When zinc telluride (ZnTe) (ε_[111] = +1%, uniaxial) is calculated with vdW-DF-C09, the hole effective mass (harmonic mean over directions) is 0.184 m₀, the E<sub>strain</sub> is 0.711 meV atom⁻¹ and the σ (uniaxial, tension positive) is 0.728 GPa. Experimentally, unstrained ZnTe (zincblende, F-43m) has a hole mass of 0.65 m_e.
We ran GW (G0W0 from PBE) on rock-salt barium sulfide [Fm-3m] (-1% (001) biaxial strain) and found that its theoretical bandgap is 3.46 eV. When unstrained BaS (Fm-3m) is measured, the band gap is 3.78 eV.
We ran DFT (PBEsol) on Rh1 Ru2 Ta1 [P4/mmm] and found that its min. optical phonon freq. at Γ (imag. as negative) is 131.5 cm^-1, its phonon resistivity ρ<sub>ph</sub> perpendicular to c at T = 300 K is 10.89 μΩ cm, its phonon-limited electrical resistivity ρ<sub>c</sub> at 300 K is 10.86 μΩ cm, its λ<sub>ep</sub> is 0.528 and its electron mean free path at 300 K is 7.148 nm.
When Mo2 Nb1 [P-3m1] is calculated with DFT-LDA, the DOS within ~0.2 eV of E<sub>F</sub> is 0.534 states/eV per atom and the average Fermi velocity is 7.744 10⁵ m/s.
When AlB2-type hafnium diboride [P6/mmm] (ε_[0001] = -0.8%, uniaxial) is calculated with DFT (PBE), the DOS within ~0.2 eV of E<sub>F</sub> is 0.103 states/eV per atom, the E<sub>strain</sub> is 0.906 meV atom⁻¹ and the σ (uniaxial, tension positive) is -3.329 GPa.
We ran r2SCAN meta-GGA on rock-salt HfN [Fm-3m] and found that its DOS within ~0.2 eV of E<sub>F</sub> is 0.294 states/eV per atom and its average Fermi velocity is 11.20 10⁵ m/s.
When ordered Hf<sub>0.5</sub>Zr<sub>0.5</sub>C [P4/mmm] (superlattice, 1/1 stacking) is calculated with DFT (PBEsol), the intrinsic resistivity at 300 K is 15.7 μΩ cm.
We ran PET-OMAD-S+D3(BJ) (machine-learned potential) on Li8 O3 Se1 [Pm-3m] and found that its elastic-constant Debye temperature T<sub>D</sub> is 636.4 K.
When hexagonal lithium antimonide [P6<sub>3</sub>/mmc] is calculated with DFT (PBEsol) (remark: without LO-TO splitting), the ω<sub>max</sub>(Γ) is 424 cm^-1.
When ordered Sc<sub>0.5</sub>Ga<sub>0.5</sub>N [P3m1] (+1% (0001) biaxial strain) is calculated with DFT (PBE), the CBM effective mass is 0.20 m₀.
We ran PBE+D3 on fluorite-type strontium chloride [Fm-3m] (ε_[111] = -4.5%, uniaxial) and found that its E<sub>strain</sub> is 5.411 meV atom⁻¹ and its σ (uniaxial, tension positive) is -1.313 GPa.
When cubic boron arsenide [F-43m] (+1.6% (111) biaxial strain) is calculated with DFT (PBE), the CBM effective mass is 0.30 m₀.